Calculations on a surface Mg atom (bonded to 5 O, and to C of the adsorbate; level with the adsorbate-free surface's top heavy atom) beside intact adsorbed hexafluoroacetylacetone (enol) on clean MgO(100) (adsorbed at an areal density of 0.71/nm²) with HSE06 ΔSCF on r²SCAN+rVV10 geometries (remark: its lab check passed, but had no case like this; at best metastable, as a reacted form is lower; a bond of the surface opens) yield a Mg 2p3/2 binding energy shift relative to the substrate peak of 0.57 eV. Calculations on a Mg atom (bonded to 3 O of the surface) of the adsorbed product of the step O-H* + O-Mg(C5H5)* → (O)2Mg* + CpH (earlier: MgCp2 binds at O-H and loses Cp as CpH) on hydroxylated α-Al2O3(0001) surface with 15.3 bridging OH groups per nm² (adsorbed at an areal density of 0.73/nm²) with HSE06 ΔSCF on r²SCAN+rVV10 geometries (remark: not checked against measurements; the product may have lower forms) yield a Mg 2p3/2 core-level binding-energy shift relative to Mg with 10 C neighbours in gaseous bis(cyclopentadienyl)magnesium of -2.59 eV.